Calculated properties

r2SCAN gives Sc4Po3Te in Pm-3m, No. 221 a formation energy of -0.97 eV per atom.